{"compound": "YCo2Ag", "space_group": "P4/mmm, #123", "method": "r2SCAN", "remark": "doubtful: it relaxed to a cell whose proportions differ from the given one's by over 8%; without LO-TO splitting", "highest phonon wavenumber at q = 0 (without LO–TO splitting) [1/cm]": 219}
{"compound": "YIn2SbTe6", "space_group": "Pm, #6", "method": "r2SCAN", "calculated band gap Eg [eV]": 0.41}
{"compound": "chalcopyrite MgGeP2", "system": "uniaxially strained by +1.6% along [001]", "method": "PBEsol", "strain-induced change in total energy [meV atom⁻¹]": 0.658, "σ (uniaxial, tension positive) [GPa]": 0.618}
{"compound": "CdZn5S4Te2", "space_group": "P3m1, #156", "system": "cell parameters taken from MgZn5S4Te2", "method": "HSE12s", "calculated Eg^dir [eV]": 0.511}
{"compound": "TaNi6Al", "space_group": "P4/mmm, #123", "method": "PBEsol", "formation energy from the elements [eV per atom]": -0.46}
{"compound": "Rh2Cd3In", "space_group": "Fmmm, #69", "method": "r2SCAN", "average DOS within approximately ±0.4 eV of the Fermi level [states/eV per atom]": 0.345, "maximum zone-centre phonon frequency ω_max of the modelled cell [1/cm]": 233.7}
{"compound": "Nb2MoIr", "space_group": "Fm-3m, #225", "method": "HSE06", "remark": "doubtful: it includes the strain energy of another functional's geometry", "formation energy from the elements [eV per atom]": -0.39}
{"compound": "Sc2HfPd", "space_group": "P4/mmm, #123", "method": "PBEsol", "intrinsic resistivity at 300 K [μΩ·cm]": 42.6}